Calculated properties

HSE predicts that interstitial Ni (Ni_i) in 4H-SiC (4H polytype, charge +2, spin 1, about C3v symmetry, nucleus: C with 4 Si at 1.88 to 1.90 Å, 5.0 Å from the atom with the most spin, mean of 6 alike) has a smallest-magnitude principal value of the ¹³C hyperfine tensor of 1.18 MHz, a middle principal component of the carbon-13 HFC tensor (ordered by magnitude) of 1.26 MHz, a ¹³C hyperfine principal value Azz (largest in magnitude) of 2.12 MHz and a core polarisation term of the ¹³C isotropic HFCC of -0.16 MHz.